Simulation summary

Within MACE-MPA-0 (machine-learned potential), TiSiC2 (P-4m2) (-2% uniaxial strain along [001]) (remark: without LO-TO splitting) is found to have a highest zone-center phonon frequency of 623 cm⁻¹.

Within GW (G₀W₀@HSE06), BSi2As (I-42d) (-0.75% biaxial strain in the (001) plane) (remark: doubtful) is found to have a computed smallest direct gap of 0.765 eV.

Within PBEsol, Na3Ag2AuCl6 (C2/m) (remark: doubtful) is found to have a hole mass (harmonic mean over directions) of 2.130 m_e.

Within PET-OMat-S (machine-learned potential), In7P2As3Sb2 (R3m) is found to have a volume of 30.6 Å³ per atom.

Within MACE-MPA-0 (machine-learned potential), Sc4TiC4 (I4/m) is found to have a shear modulus (Hill average) of 83.49 GPa, a Young's modulus (Hill average) of 206.7 GPa, an elastic constant C11 of 239.5 GPa, an elastic constant C12 of 62.02 GPa, an elastic constant C13 of 76.30 GPa and an elastic constant C33 of 280.0 GPa.

Pd4AgGaP (P4/mmm) was studied in r2SCAN, where its density of states within about 0.2 eV of the Fermi level equals 0.403 states/eV per atom.

Within PBEsol, Mg3Cd2ZnTe6 (P-4m2) is found to have a long-wavelength refractive index (mean over directions) of 2.654.

NbRuSi (P-6m2) was studied in rev-vdW-DF2, where its volume equals 15.0 Å³ per atom.